Crystal & Symmetry & Theory & Result & lab value \\
\hline
thallium actinium tungsten oxide TlAcW2O8 & I-4, tetragonal & r²SCAN & volumetric mass density 7.93 g/cc; decomposition energy (negative if stable) 18 meV/atom; energy of cohesion 6.24 eV per atom & - \\
potassium lanthanum oxide KLa6O9 & R-3m, rhombohedral & r²SCAN & volumetric mass density 5.66 g/cc; decomposition energy (negative if stable) 85 meV/atom; energy of cohesion 6.49 eV per atom; Fermi-level density of states 0.06 per eV per atom & - \\
barium gold antimonide BaAuSb & P63/mmc, hexagonal & r²SCAN & volumetric mass density 8.06 g/cc; decomposition energy (negative if stable) -127 meV/atom; energy of cohesion 3.75 eV per atom; Fermi-level density of states 0.03 per eV per atom & - \\
orthorhombic-I TiO2 & - & r²SCAN & volumetric mass density 4.78 g/cc; decomposition energy (negative if stable) 87 meV/atom; energy of cohesion 6.69 eV per atom & density 4.14 g/cm³ (brookite); TiO2 (phase not stated): cohesive energy 6.47 eV per atom \\
Y2HfTe4S & Pnma, orthorhombic & r2SCAN+rVV10 & volumetric mass density 6.94 g/cc; decomposition energy (negative if stable) 110 meV/atom; energy of cohesion 5.03 eV per atom & - \\
calcium thorium carbide Ca11ThC24 & Pm, monoclinic & r2SCANh & volumetric mass density 2.77 g/cc; decomposition energy (negative if stable) 106 meV/atom & - \\
calcium cobalt germanide CaCoGe3 & Pm-3n, cubic & r²SCAN & volumetric mass density 6.19 g/cc; energy of cohesion 4.02 eV per atom; Fermi-level density of states 0.289 per eV per atom & - \\
barium strontium tin oxide Ba3Sr2Sn4O13 & Cmcm, orthorhombic & r2SCAN+rVV10 & volumetric mass density 6.74 g/cc; decomposition energy (negative if stable) 1 meV/atom; energy of cohesion 5.40 eV per atom & - \\
hafnium sulfide Hf2S & P63/mmc, hexagonal & r2SCAN+rVV10 & volumetric mass density 11.22 g/cc; decomposition energy (negative if stable) -39 meV/atom; energy of cohesion 6.68 eV per atom; Fermi-level density of states 0.37 per eV per atom & density 11 g/cm³ (x-ray) \\
cesium scandium ruthenium sulfide CsSc4RuS4 & R-3m, rhombohedral & r²SCAN & volumetric mass density 4.30 g/cc; decomposition energy (negative if stable) 137 meV/atom; energy of cohesion 5.10 eV per atom; Fermi-level density of states 0.41 per eV per atom & - \\
Mg4B6O12(O2) & Fmm2, orthorhombic & r²SCAN & volumetric mass density 2.94 g/cc; energy of cohesion 6.12 eV per atom & - \\
hafnium aluminum germanide Hf2AlGe & Amm2, orthorhombic & GGA-PBEsol & volumetric mass density 10.47 g/cc; decomposition energy (negative if stable) 44 meV/atom; Fermi-level density of states 0.50 per eV per atom & - \\
intermetallic CaRhSn & Pnma, orthorhombic & r²SCAN & volumetric mass density 6.59 g/cc; energy of cohesion 4.35 eV per atom; Fermi-level density of states 0.468 per eV per atom & - \\
Ba6BiAl(BO3)6 & R-3, rhombohedral & r2SCAN+rVV10 & volumetric mass density 5.38 g/cc; decomposition energy (negative if stable) 60 meV/atom; energy of cohesion 6.29 eV per atom & - \\
Sr4YAlO6Cl2 & Pmma, orthorhombic & r2SCAN+rVV10 & volumetric mass density 4.57 g/cc; energy of cohesion 5.79 eV per atom & - \\
Sc12Co2IrInSi2 & Immm, orthorhombic & r²SCAN & volumetric mass density 4.65 g/cc; decomposition energy (negative if stable) -1 meV/atom; energy of cohesion 4.80 eV per atom; Fermi-level density of states 0.20 per eV per atom & - \\
copper titanium telluride Cu4TiTe4 & P-43m, cubic & r²SCAN & volumetric mass density 6.30 g/cc; energy of cohesion 3.60 eV per atom & - \\
Th4CN3 & R-3m, rhombohedral & r²SCAN & volumetric mass density 11.43 g/cc; decomposition energy (negative if stable) 9 meV/atom; energy of cohesion 7.13 eV per atom; Fermi-level density of states 0.39 per eV per atom & - \\
PoO2 & Fm-3m, cubic & r2SCAN+U & volumetric mass density 9.87 g/cc & density 8.9 g/cm³ \\
manganese rhodium telluride MnRhTe4 & P21/c, monoclinic & r²SCAN & volumetric mass density 7.54 g/cc; decomposition energy (negative if stable) 71 meV/atom; energy of cohesion 3.33 eV per atom; Fermi-level density of states 0.60 per eV per atom & - \\
intermetallic Ta18Nb8HgBi4 & P4/mmm, tetragonal & r²SCAN & volumetric mass density 12.98 g/cc; decomposition energy (negative if stable) 34 meV/atom; energy of cohesion 6.59 eV per atom; Fermi-level density of states 1.08 per eV per atom & - \\
Cd(SH)Br & P63mc, hexagonal & r2SCAN+rVV10 & volumetric mass density 4.34 g/cc; decomposition energy (negative if stable) 13 meV/atom; energy of cohesion 2.70 eV per atom & - \\
CuSb2Te & P-3m1, trigonal & r2SCAN+D4 & volumetric mass density 6.61 g/cc; decomposition energy (negative if stable) 30 meV/atom; Fermi-level density of states 0.54 per eV per atom & - \\
ThSi3N & P-3m1, trigonal & r²SCAN & volumetric mass density 5.46 g/cc; decomposition energy (negative if stable) 54 meV/atom; energy of cohesion 5.71 eV per atom & - \\